{"compound": "hexagonal AlGaHf4C2", "space_group": "P-6m2", "method": "DFT (PBEsol)", "bulk modulus [GPa]": 147}
{"compound": "Li4Ta3NbO12", "space_group": "R3", "method": "r²SCAN+rVV10", "bulk modulus [GPa]": 135}
{"compound": "orthorhombic ZnPd3Sr4", "space_group": "Pmm2", "method": "r²SCAN+rVV10", "bulk modulus [GPa]": 39}
{"compound": "monoclinic CuSi2Sb3", "space_group": "Cc", "method": "DFT (r2SCAN)", "bulk modulus [GPa]": 62}
{"compound": "orthorhombic MgTeO3", "space_group": "Pnma", "method": "r²SCAN+U", "bulk modulus [GPa]": 94}
{"compound": "trigonal Pt2NaTe3", "space_group": "P-3m1", "method": "r²SCAN+rVV10", "bulk modulus [GPa]": 36}
{"compound": "orthorhombic Hf4CaSr23O32", "space_group": "Cmmm", "method": "DFT (r2SCAN)", "bulk modulus [GPa]": 94}
{"compound": "orthorhombic MnCrB3", "space_group": "Cmcm", "method": "DFT (r2SCAN)", "bulk modulus [GPa]": 188}
{"compound": "monoclinic PtSe4", "space_group": "P21/c", "method": "r²SCAN+rVV10", "bulk modulus [GPa]": 38}
{"compound": "triclinic Ge2Te3", "space_group": "P-1", "method": "DFT (r2SCAN)", "bulk modulus [GPa]": 9}
{"compound": "orthorhombic CdTmCsSe3", "space_group": "Cmcm", "method": "r²SCAN+rVV10", "bulk modulus [GPa]": 29}
{"compound": "LiNbN2", "space_group": "R-3m", "method": "DFT (r2SCAN)", "bulk modulus [GPa]": 147}